Computed values

Q: What does RPBE//rev-vdW-DF2 give for the dissociation of adsorbed Ir(cyclo[C(CHCH3)CHCHCHCH]) into adsorbed Ir and adsorbed cyclo[C(CHCH3)CHCHCHCH] on Ir(111) precovered with 3.9 N per square nanometre (1.03 nm² of surface per periodic cell) (remark: this method puts whole depositions too far uphill)?
A: The reaction energy (each species adsorbed separately) is 0.80 eV.

Task: estimate the r2SCAN+rVV10//rev-vdW-DF2 result for loss of one H atom from adsorbed CH3 to the surface, forming CH2* and H*, on Al-terminated NiAl(100) (remark: not checked against measurements).
Answer: reaction energy (each species adsorbed separately) -0.18 eV

Q: What does optB88-vdW//rev-vdW-DF2 give for SiClF* → SiCl* + F* on Si-terminated ZrSi2(021) (c < a < b) (remark: not checked against measurements)?
A: The reaction energy (each species adsorbed separately) is -0.26 eV.

Task: estimate the rev-vdW-DF2 result for the reaction Mo(CH2CHCHCH2)(CH2CHCCH2)* → Mo(CH2CHCHCH2)* + CH2CHCCH2* on Mo(110) precovered with 8.0 O per nm² (1.12 nm² cell) (remark: this method puts whole depositions too far uphill; the layer rearranges into a higher form than its reference, and a lower one may exist).
Answer: reaction energy (each species adsorbed separately) 0.04 eV

Task: estimate the r2SCAN+rVV10//rev-vdW-DF2 result for CH3NC(CH3)NCH2* → CH3NC(CH3)NCH* + H* on Al/Ru-terminated RuAl(110) (remark: not checked against measurements; the slab's lower magnetic state isn't used).
Answer: reaction energy (each species adsorbed separately) -0.64 eV

Q: What does r2SCAN+rVV10 give for the reaction Zn-O + HCl → Zn-Cl + H-O of one molecule with one Zn-O bond in InGaZnO4 (amorphous) (at a representative 1.98 Å Zn–O bond, attacked Zn coordinated by 4 O, leaving O by 3 Zn and 1 In at 86°, 109° and 114° to the bond) (remark: this method missed its lab check on reaction energies; a learned potential made the glass; other bonds change too; the search is unsure in glasses with a metal; the molecule falls apart with no barrier; the attacked bond doesn't fully break; includes a lasting rearrangement of the glass)?
A: The reaction energy (from the free gas and the empty glass, negative if favourable) is 0.65 eV.

Task: estimate the rev-vdW-DF2 result for the reaction SiH3CH3* → CH3* + SiH3* on Co/Si-terminated CoSi(100) precovered with 1.9 (Cp) per nm² (1.56 nm² cell) (remark: not checked against measurements; it may split as it lands).
Answer: reaction energy (each species adsorbed separately) -0.08 eV

Q: What does optB88-vdW//rev-vdW-DF2 give for Cl loss from WCl6* to form WCl5* and Cl* on the Si-terminated (112) facet of tetragonal-phase WSi2 already carrying 14.5 Si adatoms per nm² (1.24 nm² of surface per periodic cell) (remark: this method puts whole depositions too far uphill; the layer rearranges into a lower form than its reference; an adsorbed state may be short-lived; the surface itself rearranges; the search may have missed a lower arrangement of the layer)?
A: The reaction energy (each species adsorbed separately) is -1.70 eV.

Task: estimate the HSE06-D3(BJ)//r2SCAN+rVV10 result for the etch step Br2(g) → Br (on 1 O) + Br (on 3 Y) (Br2 breaking its Br-Br bond) on bare bixbyite Y2O3(111) (1.94 nm² cell) (remark: not checked against measurements).
Answer: reaction energy (from the separated reactants to the product) -2.22 eV

Q: What does RPBE//rev-vdW-DF2 give for the reaction CHCHCCH* → CHCCHC* + H* on Rh(100) (remark: not checked against measurements)?
A: The reaction energy (each species adsorbed separately) is 0.15 eV.

Q: What does HSE06-D3(BJ)//r2SCAN+rVV10 give for the etch step (*Ge)(*Si)GeF2 + F2(g) → (*Ge)GeF3 + *SiF (F2 breaking the Ge-Si back bond; once the site has reacted with 1 F2) on Si0.5Ge0.5(100)-(2×1), with one F on each dimer atom (at the Ge that starts bonded to F at 1.72, F at 1.78, Si at 2.40 and Ge at 2.43 Å, whose 2.40 Å bond breaks, 1.22 nm² cell) (remark: not checked against measurements; a ligand bridges two atoms, which the equation doesn't show; one random arrangement of the alloy; other bonds change too)?
A: The reaction energy (from the separated reactants to the product) is -5.55 eV.

Task: estimate the RPBE//rev-vdW-DF2 result for the reaction H2O* + O* → 2 OH* on Si-terminated Mo3Si(110) precovered with 11.8 O per nm² (1.35 nm² cell) (remark: not checked against measurements; the surface itself rearranges; an adsorbed state may be short-lived; the layer has a lower arrangement that the search missed).
Answer: reaction energy (each species adsorbed separately) -1.31 eV

Q: What does optB88-vdW//rev-vdW-DF2 give for the reaction CuI* + H* → Cu* + HI* on Al/Cu-terminated η2-CuAl(001) (axes b < c < a) (remark: this method puts whole depositions too far uphill)?
A: The reaction energy (each species adsorbed separately) is 2.08 eV.

Task: estimate the rev-vdW-DF2 result for the reaction Ru(CH2CHCHCH2)(PhEt)* → Ru(CH2CHCHCH2)* + PhEt* on Ru(0001) (PhEt: ethylbenzene) (remark: this method puts whole depositions too far uphill; a bond is so stretched that an adsorbate may be little more than its pieces).
Answer: reaction energy (each species adsorbed separately) -0.88 eV

Q: What does optB88-vdW//rev-vdW-DF2 give for loss of one H atom from adsorbed CH3CH2CH3 to the surface, forming CH3CH2CH2* and H*, on Al-terminated Ni2Al3(10-11) (remark: not checked against measurements)?
A: The reaction energy (each species adsorbed separately) is -0.48 eV.

Q: What does RPBE//r2SCAN+rVV10 give for the reaction O-GaEt2* + OH → O-GaEt(OH)* + Et (ligand's substitution by a radical; following O-H* + GaEt3 → O-GaEt2* + C2H6; the grafted Ga is bonded to one O and one OH of the surface) on α-cristobalite SiO2(101) surface with a single-silanol density of 4.9 nm⁻² (cell cross-section 1.63 nm² parallel to the surface) (remark: not checked against measurements)?
A: The reaction energy (from the separated reactants to the separated products) is -1.92 eV, the reaction energy (from the separated reactants to the separated products, at the best site found) is -2.10 eV, the reaction energy (from the separated reactants to the adsorbed products, before desorption) is -1.80 eV and the desorption energy of the gaseous product is -0.13 eV.

Q: What does optB88-vdW//rev-vdW-DF2 give for AlF3(ads) → AlF2(ads) + F(ads) on Al-terminated D023-ZrAl3(110) (remark: this method puts whole depositions too far uphill)?
A: The reaction energy (each species adsorbed separately) is 0.33 eV.

Task: estimate the rev-vdW-DF2//r2SCAN+rVV10 result for the reaction NH2* + MeOH → OMe* + NH3 (surface group's replacement) on amorphous Si2N2O with 1.7 NH2, 3.4 OH and 3.4 NH per nm² (calculated in a cell of 1.18 square nanometers) (remark: not checked against measurements; one patch of a glass that a learned potential made).
Answer: reaction energy (from the separated reactants to the separated products, at the best site found) -0.58 eV

Q: What does r2SCAN+rVV10 give for the reaction SiH3* + H* → SiH4(g) (recombinative desorption) at two neighbouring top atoms (Ga-SiH3 and Ga-H) on otherwise H-covered GaN(0001) (H on three top atoms in four, 1.05 nm² cell) (remark: not checked against measurements; the surface rearranged as it relaxed)?
A: The reaction energy (to the separated products) is 2.57 eV, the reaction energy (to the adsorbed products, before desorption) is 2.12 eV and the desorption energy of the gaseous product is 0.46 eV.

Task: estimate the RPBE//r2SCAN+rVV10 result for the ligand transfer F* + Sn(acac)2 → acac* + SnF(acac), which hands acac to a top Sn atom (originally bonded to 6 F) on (001) facet of SnF4 (simulation cell with a 1.65 nm² cross-section parallel to the surface) (remark: not checked against measurements).
Answer: reaction energy (from the separated reactants to the separated products) -0.40 eV, reaction energy (from the separated reactants to the adsorbed products, before desorption) 0.12 eV and desorption energy of the gaseous product -0.52 eV

Task: estimate the HSE06-D3(BJ)//r2SCAN+rVV10 with a ωB97M-V cluster correction result for the etch step (*Ge)(*Si)(*SiF)SiF + F(g) → (*Si)(*SiF)SiF2 + *Ge• (F• breaking the Si-Ge back bond, from the Si side; Ge in place of one of the site's Si neighbours) on Si(100)-(2×1) surface with every surface dimer terminated by one F per atom (simulation cell with a 1.18 nm² cross-section parallel to the surface) (remark: not checked against measurements; its electronic state is in doubt).
Answer: reaction energy (from the separated reactants to the product) -3.76 eV

Task: estimate the r2SCAN+rVV10//rev-vdW-DF2 result for the reaction H2O* + O* → 2 OH* on Ru/Si-terminated CsCl-type RuSi(110) precovered with 14.4 Si per nm² (0.97 nm² of surface per periodic cell) (remark: not checked against measurements; the surface itself rearranges; an adsorbed state may be short-lived).
Answer: reaction energy (each species adsorbed separately) -0.21 eV

Q: What does r2SCAN+rVV10//rev-vdW-DF2 give for the reaction AlF3* → AlF2* + F* on Pt(111) (remark: this method puts whole depositions too far uphill)?
A: The reaction energy (each species adsorbed separately) is 1.18 eV.

Task: estimate the RPBE//r2SCAN+rVV10 result for the reaction O-H* + O-W(NtBu)2(NMe2)* → (O)2W(NtBu)2* + HNMe2 (later ligand exchange; following O-H* + W(NtBu)2(NMe2)2 → O-W(NtBu)2(NMe2)* + HNMe2; the grafted W is bonded to one O and two OH of the surface) on hydroxylated α-Al2O3(0001) surface with 15.3 nm⁻² of bridging OH (calculated in a cell of 1.37 square nanometers) (remark: not checked against measurements; other bonds change too).
Answer: reaction energy (to the separated products) 0.27 eV and desorption energy of the gaseous product 0.23 eV

Q: What does optB88-vdW//rev-vdW-DF2 give for the reaction Ti(N(CH3)2)3Cp(NH)* → Ti(HN(CH3)2)(N(CH3)2)2CpN* on N/Ti-terminated TiN(100) (remark: this method puts whole depositions too far uphill)?
A: The reaction energy (each species adsorbed separately) is 0.05 eV.

Task: estimate the RPBE//rev-vdW-DF2 result for the reaction Mo(PF3)5* → Mo(PF3)4* + PF3* on Mo/Si-terminated tetragonal MoSi2(110) (remark: this method puts whole depositions too far uphill).
Answer: reaction energy (each species adsorbed separately) -1.95 eV

Task: estimate the rev-vdW-DF2 result for the reaction CH3* → CH2* + H* on Si-terminated Mo5Si3(110) (remark: not checked against measurements).
Answer: reaction energy (each species adsorbed separately) -0.02 eV

Q: What does rev-vdW-DF2 on r2SCAN+rVV10 geometries give for the reaction C-C + HBr → C-Br + H-C of one molecule with one C-C bond in hydrogenated amorphous carbon (a-C:H) with 36% H (modelled as C96H54) (mean over 2 typical bonds) (remark: the same calculation in r2SCAN+rVV10 missed its lab check on reaction energies; the glass is a bond-switching model; many such bonds gave no path; at some sites the product is barely a minimum)?
A: The reaction energy (from the free gas and the empty glass, negative if favourable) is 2.00 eV.

Q: What does RPBE//rev-vdW-DF2 give for the reaction SiH2Cl2* → SiH2Cl* + Cl* on Ni/Si-terminated NiSi(111) precovered with 2.6 PF3 per nm² (1.16 nm² cell) (remark: not checked against measurements)?
A: The reaction energy (each species adsorbed separately) is -1.06 eV.

Task: estimate the HSE06-D3(BJ)//r2SCAN+rVV10 result for the etch step SF4(g) → F (on 1 Ga) + SF3 (on 1 P) (SF4 breaking its S-F bond) on bare GaP(110) (1.25 nm² cell) (remark: not checked against measurements).
Answer: reaction energy (from the separated reactants to the product) -0.85 eV

Q: What does rev-vdW-DF2 on r2SCAN+rVV10 geometries give for the reaction Si-H + HBr → Si-Br + H2 of one molecule with one Si-H bond in a-SiCN:H (21 at.% H, Si46N32C26H28) (for a single 1.5 Å bond judged typical, the attacked silicon binding hydrogen at 1.50 Å and three carbon atoms at 1.82, 1.84 and 1.88 Å, the leaving hydrogen binding 1 Si) (remark: the same calculation in r2SCAN+rVV10 missed its lab check on reaction energies; the glass is a bond-switching model; this glass's gap and easiest reactions may be those of defects)?
A: The reaction energy (from the free gas and the empty glass, with the by-product removed to the gas, negative if favourable) is -0.50 eV.

Task: estimate the r2SCAN on r2SCAN+rVV10 geometries result for the reaction W-O + HCl → W-Cl + H-O of one molecule with one W-O bond in WO3 (amorphous) (at one 1.7 Å bond picked for a low transition state, with the attacked W bonded to 5 O, and the leaving O to 1 W) (remark: the same calculation in r2SCAN+rVV10 missed its lab check on reaction energies; a learned potential made the glass; other bonds change too; its cells are open ones, with large voids; the search is unsure in glasses with a metal; the attacked bond doesn't fully break).
Answer: reaction energy (from the free gas and the empty glass, negative if favourable) -0.83 eV